First-principles data

Task: estimate the HSE06-D3(BJ)//r2SCAN+rVV10 with a ωB97M-V cluster correction result for the etch step (*O)3Si(OH) + HF(g) → (*O)3SiF + H2O(g) (HF replacing OH) on amorphous SiO2 with 1.4 free OH per nm² (at the Si that starts bonded to O at 1.62, O at 1.64, O at 1.64 and O at 1.66 Å, whose 1.62 Å bond breaks, 1.45 nm² cell) (remark: r2SCAN+rVV10 missed its lab check on barriers; one patch of a glass that a learned potential made; one site of one small amorphous model; other bonds change too; the surface is metastable, as it has a lower form).
Answer: activation energy E_a with respect to the adsorbed reactant state 1.06 eV, transition-state energy relative to the separated reactants 0.70 eV and transition-state energy relative to the adsorbed products 1.42 eV